First-principles data

Sr8PtAg2 [C2/m] by r²SCAN => EFG V_zz (Ag) -4.56 ×10²¹ V/m², EFG asymmetry (Ag) 0.28
Hf3Ru4Sn [Pmmm] by r²SCAN => EFG V_zz (Sn) 9.24 ×10²¹ V/m², EFG asymmetry (Sn) 0.39
Sr4Pt4Si [P42/n] by r²SCAN => EFG V_zz (Sr) -8.24 ×10²¹ V/m², EFG asymmetry (Sr) 0.23, magnitude of C_Q(Sr) 60.7 MHz, highest ν_NQR(Sr) 10.1 MHz, EFG V_zz (Si) 3.03 ×10²¹ V/m², EFG asymmetry (Si) 0.00
ZrTi2Ru [P4/mmm] by r²SCAN => EFG V_zz (Zr) -2.27 ×10²¹ V/m², EFG asymmetry (Zr) 0.00, magnitude of C_Q(Zr) 9.64 MHz, highest ν_NQR(Zr) 2.89 MHz, EFG V_zz (Ti) 0.90 ×10²¹ V/m², EFG asymmetry (Ti) 0.00